Calculated properties

PtCl(ad) + H(ad) → Pt(ad) + HCl(ad) on PtSi(011) (Si termination, b < a < c)
functional: harmonic transition-state theory on RPBE//rev-vdW-DF2
remark: only an estimate, as no saddle converged
log10 of the forward rate constant in s⁻¹ at 200 °C, per site at unit coverages: -6.2
log10 of the forward rate constant in s⁻¹ at 300 °C, per site at unit coverages: -2.6
log10 of the forward rate constant in s⁻¹ at 400 °C, per site at unit coverages: 0.0
300 °C reverse rate constant per site at unit coverages, log10(k/s⁻¹): 13.1

clean tungsten (110) surface, MoO2Cl2 adsorbed, 1.13 nm² surface unit cell
functional: r²SCAN+rVV10
remark: the adsorbed molecule has a nearly broken bond
molecular E_ads, negative for exothermic adsorption: -5.16 eV

non-crystalline SiBCN with 8 atom % H (represented by Si28B24N54C8H10), reaction B-N + H2O → B-OH + H-N of one molecule with one B-N bond, at one 1.45 Å bond picked for a low transition state, with the attacked B bonded to 3 N, and the leaving N to 1 H and 2 B at angles of 104° and 118° to the bond, in the product
functional: r²SCAN+rVV10
remark: the glass is a bond-switching model; the attacked bond doesn't fully break
internuclear distance r between the attacked boron and the leaving nitrogen: 1.60 Å
B–O distance (attacked atom to the molecule's O): 1.46 Å
d(O_molecule–H_transferred): 2.57 Å
d(N_leaving–H_transferred): 1.03 Å

polar Pca2₁ HfO2 containing In on 18.8% of cation sites together with compensating O-site vacancies on 4.69% of O sites, all stresses relaxed to zero, one SQS model Hf26In6O61, homogeneous (not domain-wall) switching with polar and spacer layers swapped
functional: r2SCAN
remark: the same calculation in r2SCAN+rVV10 missed its lab check; real films switch at far lower fields
intrinsic E_c from the steepest slope of the path (forward): 7.0 MV/cm
backward-switching intrinsic E_c, from the steepest gradient of the energy–polarization path: 4.1 MV/cm

Al(acac)I2 adsorbed on Al-terminated θ-CuAl2(001), acac: acetylacetonate
functional: detailed balance with unit sticking on r²SCAN+rVV10//rev-vdW-DF2
remark: the same calculation in rev-vdW-DF2 missed its lab check on binding energies; an adsorbate has partly split
log10 of the desorption rate constant in s⁻¹ at 200 °C: -4.1
log10 of the desorption rate constant in s⁻¹ at 300 °C: 0.0
log10 of the desorption rate constant in s⁻¹ at 400 °C: 3.0

combined attack of HF(aq) and H3O⁺(aq) that cleaves the Si–N bond in silicon nitride modeled as the cluster Si(NH2)2(OH)-NH2, 3 extra explicit H2O, [preassociated etchant] = 1 M, associative alternative to the lowest-energy path found
functional: LC-ωPBE-D3(BJ)/SMD//B3LYP-D4
remark: this method missed its lab check; ωB97M-V's Si-N barriers are far below those from measured etch rates
overall free-energy barrier ΔG‡ (25 °C, largest climb from the reactants or any earlier minimum): 61.4 kJ mol⁻¹

free-standing (101) slab of tetragonal (P42/nmc) Hf0.5Zr0.5O2 with 5 cation layers, indexed on a 3.6 × 3.6 × 5.2 Å cell, Hf and Zr in alternate planes, with 1 × (3 O replaced by 2 N) on each face per 45 Å² cell
functional: r²SCAN+rVV10
remark: not checked against measurements; it may have no barrier to the lower form; only metastable
effective coordination number CN_eff for cation plane 1, starting from the termination with the higher vacuum level: 5.6
effective coordination number CN_eff for cation plane 2, starting from the termination with the higher vacuum level: 6.5
effective coordination number CN_eff for cation plane 3, starting from the termination with the higher vacuum level: 6.5
effective coordination number CN_eff for cation plane 4, starting from the termination with the higher vacuum level: 6.9
effective coordination number CN_eff for cation plane 5, starting from the termination with the higher vacuum level: 5.5

F interstitial in an amorphous In-Ga mixed oxide (In:Ga = 2:1 by moles of metal), site where it relaxes to a fluoride ion in the -1 charge state, d(F–In) = 2.13, 2.25, 2.45 Å, E_F = E_C, μ_F = ½E(F2)
functional: DD-PBE0
remark: a learned potential made the glass; not checked against measurements; one site in one model
formation energy at charge -1: -3.24 eV

antipolar Pbca ZrO2 co-doped with 12.5% Y and 6.25% Ti on the cation sublattice and charge-compensated by 3.12% vacancies on the O sublattice, stress-free, Zr26Y4Ti2O62 SQS supercell, one configuration
functional: LDA
remark: not checked against measurements
shortest pseudocubic lattice parameter: 5.019 Å
intermediate pseudo-cubic cell parameter: 5.072 Å
longest edge of the pseudocubic cell: 5.206 Å

gas-phase reaction MoHCl3 → MoCl2 + HCl
functional: PBE0-D3(BJ)
remark: not checked against measurements; the products need a change of spin
single-step barrier height in enthalpy at 298 K: 249.0 kJ mol⁻¹
entropy of activation at 298 K and 1 bar (one step): 29 J/(mol K)

a-HfO2 with a surface OH coverage of 6.7 per nm², reaction O-[C3H9Si]* + Hf(NMe2)4 → O-Hf(NMe2)3* + [C3H9Si]NMe2 (Hf(NMe2)4 = tetrakis(dimethylamido)hafnium) at a full inhibitor layer of methoxytrimethylsilane (bound by SiMe3(OMe) + H* → SiC3H9* + CH4O; 2.5 per nm²), 1.19 nm² surface unit cell
functional: ωB97M-V//r²SCAN+rVV10
remark: not checked against measurements; one patch of a glass that a learned potential made; other bonds change too
energy of the adsorbed products relative to the separated reactants: -0.49 eV
ΔE, separated reactants → separated products: -0.27 eV

amorphous In-Ga-Zn-O (In:Ga:Zn = 1:4:1), Ga atom (bonded to 4 O; 3.35 Å from the defect) at interstitial H (charge -1; as H on metal; nearest metals Ga at 1.6 Å, Ga at 2.2 Å, Ga at 3.2 Å, Ga at 3.3 Å and In at 3.4 Å)
functional: r2SCAN
remark: such values missed their lab check; a learned potential made the glass; usually not the lowest form at this charge; includes a lasting rearrangement of the glass; the sign means little, as η is near 1
⁷¹Ga quadrupole coupling C_Q (eQV_zz/h): 7.7 MHz
EFG tensor asymmetry: 0.94

amorphous In-Ga-Zn-O (In:Ga:Zn = 5:1:6), Zn atom (neighbours O at 1.96, 1.97, 1.97 and 2.14 Å; H at 1.73 Å; nearest metal Zn at 2.65 Å; 1.73 Å from the defect) at interstitial H (charge 0; as H on metal; nearest metals Zn at 1.7 Å, Zn at 1.7 Å, In at 3.0 Å, Ga at 3.3 Å and Zn at 3.7 Å)
functional: r2SCAN
remark: a learned potential made the glass; the structure isn't a minimum in HSE06; the isotropic part lacks core polarization; this form is never the stable one in HSE06
⁶⁷Zn isotropic hyperfine parameter A_iso: -44.4 MHz
⁶⁷Zn HFC tensor principal value of least magnitude: -26.5 MHz
intermediate-magnitude principal value of the ⁶⁷Zn hyperfine tensor: -44.8 MHz
zinc-67 principal hyperfine parameter A of largest magnitude: -61.8 MHz

OH-terminated amorphous SiO2 (4.1 OH nm⁻²), band of the antisymmetric Si-O stretch of O bonded to two Si (one mode per cell) at the reacting site after the step O-SiHCl2* + H2O → O-SiHCl(OH)* + HCl (earlier: SiHCl3 binds at O-H and loses Cl as HCl), 1.5 nm² supercell
functional: PBEsol
remark: not checked against measurements; one small patch, and a learned potential made the glass; the product may have lower forms
IR intensity per cell with the field normal to the surface: 280 km/mol

B2 NiAl in Pm-3m, Ti_Ni
functional: PBEsol
remark: not checked against measurements
principal value of the isotropic elastic dipole tensor, P (positive = expansive): 9.9 eV

the (11-21)[1-100] symmetric tilt grain boundary in hcp Ru
functional: PBEsol
remark: not checked against measurements
ideal work of separation: 6.58 J m⁻²